Simulation summary

methylated amorphous SiO2 (a model of SiOCH), with 2.8 Si-CH3 and 1.4 OH per nm², tricarbonyl(1,3-cyclohexadiene)ruthenium adsorbed on a full inhibitor layer of bis(dimethylamino)dimethylsilane (bound by SiMe2(NMe2)2 + H* → SiC4H12N* + C2H7N; 0.7 per nm²), 1.45 nm² cell | HSE06-D3(BJ)//r2SCAN+rVV10 (remark: not checked against measurements; one patch of a glass that a learned potential made; the slab may have a lower form) | adsorption energy of the intact molecule, negative when bound -0.70 eV